Calculated properties

formula & system & theory & remark & net Ru GPC at 100 °C [atoms/nm²] & net Ru GPC at 200 °C [atoms/nm²] & net Ru GPC at 300 °C [atoms/nm²] & net Ru GPC at 400 °C [atoms/nm²] \\
\hline
atomic layer deposition (thermal) of ruthenium on Ru(0001) from Ru(hfac)2(CO)$_{2}$ and then O$_{3}$ & doses: 10 Pa for 2 s then 100 Pa for 10 s, with 5 s purges, hfac: hexafluoroacetylacetonate & a mean-field microkinetic model on r2SCAN+rVV10//rev-vdW-DF2 (worse than guessing on published processes) & this model missed its lab check; the model has no sink for the precursor's carbon, so any that stays limits growth; no growth of Ru, with solid RuO2 favoured; that may be false, as this functional puts deposition too far uphill & 0.00 & 0.00 & 0.00 & 0.00 \\